DFT results

1. Y2IrSi in #38, (010) surface, 4.1 Å thick: HSE06 workfunction 2.86 eV
2. Pb3Zn2S5 in #12, (010) surface, 6.1 Å thick: HSEsol+SOC calculated energy band gap 1.16 eV
3. Ni3Si in Pm-3m, Pt substituting for Ni, 1 in 24: SOGGA density of states N(E) averaged over approximately E_F ± 0.4 eV 0.631 states/eV per atom
4. Na2LiScCl6 in #146, neutral scandium-on-sodium antisite defect (site 2 of 2), 40-atom simulation cell, with respect to the elemental phases: PBEsol E_form 1.17 eV
5. In4Al2N3P3 in #8, neutral vacant indium site (next to 3 N and 1 P), 36 atoms per supercell: LDA density of states N(E) averaged over approximately E_F ± 0.4 eV 0.258 states/eV per atom
6. Ru4Ni in Immm, (001) surface, 13.1 Å film: HISS calculated energy band gap 0.00 eV
7. In7P6Sb in #1: TASK calculated largest gap near E_F 1.046 eV, calculated HOMO-LUMO gap 1.046 eV
8. gamma-Ag2WO4 in #227: PBEsol cell volume per atom 14.2 Å3/atom
9. BaAu2AlSn in #129, neutral tin-on-gold antisite defect (9-fold site), 30-atom simulation cell, with respect to the elemental phases: PBEsol (remark: doubtful: a label or description may not fit the structure that was computed) E_form 0.67 eV
10. Pd5AgP in #123: HSEsol density of states N(E) averaged over approximately E_F ± 0.4 eV 0.326 states/eV per atom
11. V2P in #62, vanadium-site niobium (13-fold site), Nb doping level: 12.5%: rSCAN density of states N(E) averaged over approximately E_F ± 0.4 eV 0.734 states/eV per atom
12. Li4Si2TeSe4S in #8: WC hole eff. mass (directional harmonic avg.) 1.222 m_0
13. Cu2ZnSnSe4 in I-42m, Cr substituting for Cu, 1 in 8: r2SCAN lattice parameter along the a axis 5.715 Å, length of lattice vector c 11.49 Å, average distance from the dopant site to its 4 nearest neighbors 2.523 Å, ΔV/V (per-atom volumes) 1.514 %
14. CaMg6Pr in #187: PBEsol cell volume per atom 26.1 Å3/atom
15. K2PbZrSe4 in #10, selenium-site chlorine (6-fold site), 1 in every 16 substituted: r2SCAN+rVV10 (remark: doubtful: it includes the strain energy of another functional's geometry) substitutional energy -0.57 eV
16. RbAu2AsS4 in #23: TPSS (remark: doubtful: it includes the strain energy of another functional's geometry) E_form -0.30 eV atom⁻¹